DFT results

| formula | symmetry | theory | remark | enthalpy of formation [eV atom⁻¹] | measured |
|---|---|---|---|---|---|
| BiCd3SbAs2 | P-6m2, no. 187 | r²SCAN | - | 0.1 | - |
| Ir-Ru-Co compound IrRuCo2 | P4/mmm, no. 123 | SCAN | doubtful: it includes the strain energy of another functional's geometry | 0.1 | - |
| Rb2V2Al2O7 | P1 | PBE+U | - | -2.6 | - |
| ScTaCdAs | Pmmn | GGA-PBEsol | - | -0.2 | - |
| E-phase NiTiSi | - | GGA-PBEsol | - | -0.9 | - |
| InBAs2 | R3 | PBE+D3(BJ) | - | 0.4 | - |
| ordered GaP0.2As0.8 | R3m, no. 160 | PET-OMat-S (machine-learned potential) | - | -0.3 | - |
| WMoS4 | P-6m2 | rev-vdW-DF2 | - | -1.0 | - |
| tin copper oxide SnCuO2 | P4mm, no. 99 | GGA-PBEsol | doubtful: it includes the strain energy of another functional's geometry | -0.8 | - |
| ordered Hf0.5Zr0.5SiO4 | I-4, no. 82 | GGA-PBE | - | -3.1 | - |
| tantalum tungsten molybdenum phosphide TaWMo2P4 | P3m1, no. 156 | GGA-PBE | doubtful: it includes the strain energy of another functional's geometry | 0.0 | - |
| CaIn2Si2O8 | P-3c1 | GGA-PBE | - | -2.4 | - |
| TiVC2 | Pmmm | r²SCAN | - | 0.0 | - |
| barium aluminum tin oxide BaAl2SnO6 | R32, no. 155 | GGA-PBEsol | - | -2.4 | - |
| Re3MoS4Te4 | R3m, no. 160 | PET-MAD-S 1.6 (machine-learned potential) | - | -0.5 | - |
| epsilon-FeSi-type NiSi | - | LDA | doubtful: it includes the strain energy of another functional's geometry | -0.5 | NiSi (Pnma): formation enthalpy -89.9 kJ/mol, or -0.466 eV/atom (298 K) |
| HfSi4C5 | R3m, no. 160 | PET-OMat-S (machine-learned potential) | - | -0.1 | - |
| AuBiSSe | R3m | GGA-PBEsol | - | -0.1 | - |
| ordered Cd0.5Zn0.5S | P3m1, no. 156 | r²SCAN | doubtful: it includes the strain energy of another functional's geometry | -0.9 | - |
| iron zinc oxide FeZnO2 | C2/m, no. 12 | GGA-PBEsol | not the ground state | -1.1 | - |
| ZrNbGeSi | R3m | PET-OMat-S (machine-learned potential) | - | -0.5 | - |
| Na2GeS3 | Cmc21, no. 36 | GGA-PBEsol | - | -0.8 | - |
| Mn3Cu3AsSb2 | P3m1, no. 156 | GGA-PBE | doubtful: it includes the strain energy of another functional's geometry | 0.1 | - |
| ordered Sn0.5Ge0.25Si0.25 | Pmm2, no. 25 | r²SCAN | doubtful: it includes the strain energy of another functional's geometry | 0.1 | - |